Computed values

Q: What does r²SCAN give for Sc₂Rh₄Pt₂B (space group #139)?
A: The EFG asymmetry parameter η at the Rh site is 0.62.

Q: What does r²SCAN give for Au-197 Mossbauer data on Ta₂Co₃Au₂ (space group #166)?
A: The EFG asymmetry parameter η at the Au site is 0.00.

Q: What does r²SCAN give for GdAuSn (space group #186)?
A: The EFG asymmetry parameter η at the Gd site is 0.05, the EFG tensor eigenvalue V_zz for Au is 4.43 ×10²¹ V/m² and the EFG asymmetry parameter η at the Au site is 0.00.

Q: What does r²SCAN give for HfTaCo₂Ir₂Zn₂ (space group #115)?
A: The EFG asymmetry parameter η at the Ta site is 0.00 and the EFG asymmetry parameter η at the Co site is 0.21.

Q: What does r²SCAN give for Sr₄MgIn (space group #123)?
A: The EFG asymmetry parameter η at the Mg site is 0.00 and the EFG asymmetry parameter η at the In site is 0.00.

Task: estimate the r²SCAN+rVV10 result for Rb₂Ag₃PaBr₁₂ (space group #166).
Answer: EFG asymmetry parameter η at the Ag site 0.04

Task: estimate the r²SCAN+rVV10 result for KRuBr₅ (space group #2).
Answer: EFG asymmetry parameter η at the K site 0.27

Q: What does r²SCAN give for V₄CoAuC₂ (space group #187)?
A: The EFG asymmetry parameter η at the Co site is 0.18, the EFG tensor eigenvalue V_zz for Au is -17.2 ×10²¹ V/m² and the EFG asymmetry parameter η at the Au site is 0.03.